{"formula": "Sr₃Ir₄Sn₄", "sg": "#217", "xc": "r2SCAN meta-GGA", "root-mean-square displacement of Sr along one axis at 298 K [Å]": 0.118, "root-mean-square displacement of Ir along one axis at 298 K [Å]": 0.074, "root-mean-square displacement of Sn along one axis at 298 K [Å]": 0.085}
{"formula": "B2 VRu", "xc": "r2SCAN meta-GGA", "root-mean-square displacement of V along one axis at 298 K [Å]": 0.078, "root-mean-square displacement of Ru along one axis at 298 K [Å]": 0.076}
{"formula": "FeSbTe", "sg": "#14", "xc": "r2SCAN meta-GGA", "root-mean-square displacement of Fe along one axis at 298 K [Å]": 0.068, "root-mean-square displacement of Sb along one axis at 298 K [Å]": 0.073, "root-mean-square displacement of Te along one axis at 298 K [Å]": 0.070}
{"formula": "Zn₂Ni₃O₈", "sg": "#12", "xc": "r2SCAN+U", "root-mean-square displacement of Zn along one axis at 298 K [Å]": 0.077, "root-mean-square displacement of Ni along one axis at 298 K [Å]": 0.057, "root-mean-square displacement of O along one axis at 298 K [Å]": 0.072}
{"formula": "SrZnCl₄", "sg": "#88", "xc": "r2SCAN+rVV10", "root-mean-square displacement of Sr along one axis at 298 K [Å]": 0.119, "root-mean-square displacement of Zn along one axis at 298 K [Å]": 0.120, "root-mean-square displacement of Cl along one axis at 298 K [Å]": 0.139}
{"formula": "Cu2GaF6", "sg": "Pnnm", "xc": "r2SCAN meta-GGA", "root-mean-square displacement of Cu along one axis at 298 K [Å]": 0.114, "root-mean-square displacement of Ga along one axis at 298 K [Å]": 0.099, "root-mean-square displacement of F along one axis at 298 K [Å]": 0.132}
{"formula": "Pt₂Ga₃", "sg": "#164", "xc": "r2SCAN meta-GGA", "root-mean-square displacement of Pt along one axis at 298 K [Å]": 0.085, "root-mean-square displacement of Ga along one axis at 298 K [Å]": 0.092}
{"formula": "La₆NiGe₂S₁₄", "sg": "#143", "xc": "r2SCAN meta-GGA", "root-mean-square displacement of La along one axis at 298 K [Å]": 0.089, "root-mean-square displacement of Ni along one axis at 298 K [Å]": 0.106, "root-mean-square displacement of Ge along one axis at 298 K [Å]": 0.086, "root-mean-square displacement of S along one axis at 298 K [Å]": 0.096}